Calculated properties

## monoclinic MoCrSb$_4$ (Cm, no. 8), (001)-plane biaxial strain: -1.2%
HISS results
theoretical VBM–CBM gap: 0.00 eV

## Mn7Fe (I4/mmm)
GGA-PBEsol results
theoretical VBM–CBM gap: 0.00 eV

## trigonal RbFeGaF$_6$ (P312, no. 149)
PBE0 results
theoretical VBM–CBM gap: 4.34 eV

## tetragonal Ge$_2$SiN$_4$ (I-42d, no. 122), +2% uniaxial strain parallel to [001]
evGW0@PBEsol results
theoretical VBM–CBM gap: 4.51 eV

## trigonal Ge$_3$Sn$_8$C (P3m1, no. 156), (0001)-plane biaxial strain: -3%
rMS-RPBEl results
theoretical VBM–CBM gap: 0.00 eV

## tetragonal InAu$_2$Sb (P4/mmm, no. 123)
HSEsol results
theoretical VBM–CBM gap: 0.00 eV

## face-centered cubic argon
B3LYP results
theoretical VBM–CBM gap: 10.35 eV
measured: band gap 14.2 eV (fcc)

## triclinic Zr$_2$VCo$_2$Cu (P-1, no. 2)
HSE06 results
theoretical VBM–CBM gap: 0.00 eV